{"formula": "Pd5YInAsP", "sg": "P4mm", "xc": "r2SCAN", "ΔH_f [eV per atom]": -0.80}
{"formula": "titanium palladium germanide (TiPdGe)", "sg": "P-6m2", "xc": "LDA", "ΔH_f [eV per atom]": -0.72}
{"formula": "intermetallic Zr2TiGa3", "sg": "P4/mmm", "xc": "PBEsol", "ΔH_f [eV per atom]": -0.46}
{"formula": "Au2SrBaS2Br2", "sg": "P4mm", "xc": "r2SCAN", "ΔH_f [eV per atom]": -1.34}
{"formula": "Ta4WTe10", "sg": "R3m", "xc": "N12", "remark": "doubtful: it includes the strain energy of another functional's geometry", "ΔH_f [eV per atom]": -0.33}
{"formula": "intermetallic Ba2SrAu3In9", "sg": "Fmm2", "xc": "r2SCAN", "ΔH_f [eV per atom]": -0.59}
{"formula": "Cu2VTe3", "sg": "P21/m", "xc": "r²SCAN+D3(BJ)", "remark": "doubtful: it includes the strain energy of another functional's geometry", "ΔH_f [eV per atom]": -0.25}
{"formula": "C6H14As4O4Te2", "sg": "P-1", "xc": "HSE06+D3(BJ)", "remark": "doubtful: it includes the strain energy of another functional's geometry", "ΔH_f [eV per atom]": -0.01}